DFT results

When triclinic SrBiZr7O16 (P1, no. 1) is calculated with DFT (r2SCAN), the shear modulus of elasticity is 76 GPa and the Young's modulus is 199 GPa.
When Sc4Ni3Si (Pmm2) is calculated with DFT (r2SCAN), the shear modulus of elasticity is 29 GPa and the Young's modulus is 79 GPa.
We ran DFT (r2SCAN) on orthorhombic Sc6Ni2In (Immm, no. 71) and found that its shear modulus of elasticity is 32 GPa and its Young's modulus is 85 GPa.
We ran DFT (r2SCAN) on tetragonal LiAl3As2Te2 (P-4m2, no. 115) and found that its shear modulus of elasticity is 23 GPa and its Young's modulus is 59 GPa.
When RaCa7Zr12O32 (Cm) is calculated with DFT (r2SCAN), the shear modulus of elasticity is 48 GPa and the Young's modulus is 127 GPa.
When monoclinic CaMn4O8 (P21/c, no. 14) is calculated with DFT (r2SCAN), the shear modulus of elasticity is 71 GPa and the Young's modulus is 179 GPa.
We ran DFT (r2SCAN) on rhombohedral Zr3O (R-3c, no. 167) and found that its shear modulus of elasticity is 64 GPa and its Young's modulus is 166 GPa.
When tetragonal RbSr2Nb3O10 (P4/mbm, no. 127) is calculated with DFT (r2SCAN), the shear modulus of elasticity is 37 GPa and the Young's modulus is 98 GPa.